compound & symmetry & theory & minimum direct energy gap less the fundamental gap with the dielectric-dependent hybrid DD-r²SCANH [eV] \\
\hline
NaAuCO$_3$ & Pnma, #62 & DD-r2SCANH with spin-orbit coupling & 0.00 \\
Cs$_2$AgCuBr$_6$ & I4/mmm, #139 & DD-r2SCANH with spin-orbit coupling & 0.08 \\
CsLiBeTe$_2$ & Cmme, #67 & DD-r2SCANH with spin-orbit coupling & 0.12 \\
NaMoO2 & P-1 & DD-r2SCANH with spin-orbit coupling & 0.11 \\
calcium tetrafluoroberyllate (CaBeF$_4$) & I4$_1$/a, #88 & DD-r2SCANH & 0.02 \\
silver aluminum ditelluride (AgAlTe$_2$) & I$\bar{4}$2d, #122 & DD-r2SCANH with spin-orbit coupling & 0.00 \\
Pb$_2$InSbO$_6$ & R3, #146 & DD-r2SCANH with spin-orbit coupling & 0.89 \\
antifluorite dipotassium monoxide & Fm$\bar{3}$m, #225 & DD-r2SCANH & 0.52 \\
Cs$_2$PtAs$_2$ & Cmcm, #63 & DD-r2SCANH with spin-orbit coupling & 0.18 \\
Si$_2$O$_3$F$_2$ & I$\bar{4}$2d, #122 & DD-r2SCANH & 0.00 \\
chalcopyrite copper aluminium ditelluride & - & DD-r2SCANH with spin-orbit coupling & 0.02 \\
Li2HfTeO6 & R3 & DD-r2SCANH with spin-orbit coupling & 0.39 \\
LiSbS$_2$ & C2/c, #15 & DD-r2SCANH with spin-orbit coupling & 0.03 \\
Sr$_2$CaBr$_6$ & Pnnm, #58 & DD-r2SCANH with spin-orbit coupling & 0.00 \\
LaNbO4 & I41/a & DD-r2SCANH with spin-orbit coupling & 0.09 \\
KSr2YSe4 & Cmmm & DD-r2SCANH with spin-orbit coupling & 0.04 \\